First-principles data

ωB97X-D3(BJ) predicts that gaseous Ga(O2CH)2⁻ (singlet, rearranged, anion of: bis(formato)gallium) has a vibrational zero-point energy of 1.233 eV.
ωB97X-D3(BJ) gives gaseous TiCl2(NEtMe) (name: dichloro(ethylmethylamido)titanium) a vibrational zero-point energy of 3.092 eV.
ωB97X-D3(BJ) gives gaseous ZnCl(OSiH3) (name: chloro(siloxo)zinc) a vibrational zero-point energy of 0.835 eV, a smallest harmonic wavenumber of 9 1/cm and a maximum harmonic wavenumber ν̃_max of 2250 1/cm.
ωB97X-D3(BJ) predicts that gaseous Nb(NtBu)Cl⁻ (quartet, anion of: (tert-butylimido)chloroniobium) (remark: a ground state's spin is unsure) has a vibrational zero-point energy of 3.443 eV.
ωB97X-D3(BJ) predicts that gaseous SiI(NMe2)⁺ (doublet, cation of: (dimethylamido)iodosilicon) has a vibrational zero-point energy of 2.317 eV.
ωB97X-D3(BJ) predicts that gaseous ScF3⁺ (doublet, cation of: scandium trifluoride) has a vibrational zero-point energy of 0.148 eV.
ωB97X-D3(BJ) gives gaseous AsFBr⁺ (singlet, cation of: bromofluoroarsenic) a vibrational zero-point energy of 0.088 eV.
ωB97X-D3(BJ) predicts that gaseous ZrH (name: zirconium monohydride) (remark: a ground state's spin is unsure) has a vibrational zero-point energy of 0.097 eV and a harmonic vibrational wavenumber of 1557 1/cm.
ωB97X-D3(BJ) predicts that gaseous GaCl3(OMe2)⁺ (doublet, cation of: trichloro(dimethyl ether)gallium) has a vibrational zero-point energy of 2.356 eV.
ωB97X-D3(BJ) gives gaseous Rh(hfac)(CO)2⁺ (doublet, cation of: dicarbonyl(hexafluoroacetylacetonato)rhodium) a vibrational zero-point energy of 2.336 eV.
ωB97X-D3(BJ) gives gaseous Hf(SH)2 (name: bis(sulfanyl)hafnium) a vibrational zero-point energy of 0.449 eV, a smallest harmonic wavenumber of 70 1/cm and a maximum harmonic wavenumber ν̃_max of 2548 1/cm.
ωB97X-D3(BJ) predicts that gaseous PPhCl2⁺ (doublet, cation of: dichloro(phenyl)phosphine) has a vibrational zero-point energy of 2.621 eV.
ωB97X-D3(BJ) gives gaseous Rh(CO)4 (name: tetracarbonylrhodium) a vibrational zero-point energy of 0.846 eV.
ωB97X-D3(BJ) predicts that gaseous OsMe⁻ (triplet, anion of: methylosmium) (remark: a ground state's spin is unsure) has a vibrational zero-point energy of 0.910 eV, a smallest harmonic wavenumber of 558 1/cm and a maximum harmonic wavenumber ν̃_max of 2961 1/cm.
ωB97X-D3(BJ) gives gaseous CH2=CHCN⁺ (doublet, cation of: acrylonitrile) a vibrational zero-point energy of 1.343 eV, a smallest harmonic wavenumber of 214 1/cm and a maximum harmonic wavenumber ν̃_max of 3277 1/cm.
ωB97X-D3(BJ) gives gaseous ZnEt(NCO) (name: ethyl(isocyanato)zinc) a vibrational zero-point energy of 2.132 eV.